{"compound": "CaO8Pt3Sr", "space_group": "R3m, #160", "method": "GGA-PBE", "unit-cell parameter a [Å]": 6.349, "lattice parameter c [Å]": 15.79, "crystal density [g/cm³]": 7.600, "mean nearest-neighbour (NN) spacing [Å]": 2.096, "shortest bond length from Sr to its first coordination sphere [Å]": 2.393, "distance from Sr to its farthest first-shell neighbor [Å]": 2.543}
{"compound": "Cd3SSeTe", "space_group": "P3m1, #156", "system": "+3% biaxial strain in the (0001) plane, other dimensions held", "method": "PET-OMat-S (machine-learned potential)", "lowest ω_opt(Γ) (< 0 if imaginary) [cm⁻¹]": 30.69}
{"compound": "ordered Mg0.5Cd0.5Se", "space_group": "P3m1, #156", "system": "-0.75% biaxial strain in the (11-20) plane", "method": "GGA-PBE", "ΔE vs. the undeformed cell [meV per atom]": 0.729, "average in-plane stress (σxx + σyy)/2 (tensile > 0) [GPa]": -0.484}
{"compound": "In2N5Sc2Y", "space_group": "R-3m, #166", "system": "+2% uniaxial strain along [1-100], other dimensions held", "method": "GGA-PBEsol", "remark": "doubtful", "average electron effective mass [mₑ]": 0.57}
{"compound": "CdCuAl4O8", "space_group": "F-43m", "system": "+1% biaxial strain in the (001) plane", "method": "GGA-PBE", "crystal density [g/cm³]": 4.697, "mean nearest-neighbour (NN) spacing [Å]": 1.951, "shortest bond length from Cu to its first coordination sphere [Å]": 2.032, "distance from Cu to its farthest first-shell neighbor [Å]": 2.032, "out-of-plane strain ε⊥ for the (001) orientation [%]": -1.451}
{"compound": "AgCuZr4", "space_group": "C2/m, #12", "system": "+2.25% biaxial strain in the (010) plane", "method": "GGA-PBEsol", "volume per atom [Å³ per atom]": 20.2}
{"compound": "CuPd3", "space_group": "I4/mmm, #139", "method": "EAM (force field)", "elastic constant C44 [GPa]": 75.23, "ν_VRH": 0.374, "polycrystalline longitudinal sound velocity [km s⁻¹]": 4.662, "polycrystalline transverse sound velocity [km s⁻¹]": 2.094, "elastic Debye temperature θD [K]": 291.0}
{"compound": "FeInO3", "space_group": "P63/mmc, #194", "system": "+3.6% shear strain between [0001] and [11-20]", "method": "DFT-LDA", "net magnetic moment μ [μB per atom]": 0.50}
{"compound": "Ce2Sb", "space_group": "I4/mmm, #139", "method": "GGA-PBE", "net magnetic moment μ [μB per atom]": 0.51}
{"compound": "ordered Ge1.5Si1.5N4", "space_group": "P-6, #174", "method": "GGA-PBEsol", "calculated band-gap energy [eV]": 3.19}
{"compound": "In5GaTe2Se4", "space_group": "P3m1", "system": "+1.5% uniaxial strain along [11-20]", "method": "PBE+D3(BJ)", "avg. transverse strain εT [%]": -0.429}
{"compound": "Co2Pt3PdSi3", "space_group": "Amm2", "method": "GGA-PBEsol", "unit-cell parameter a [Å]": 3.482, "lattice parameter b [Å]": 11.08, "lattice parameter c [Å]": 6.260, "crystal density [g/cm³]": 12.29, "mean nearest-neighbour (NN) spacing [Å]": 2.377}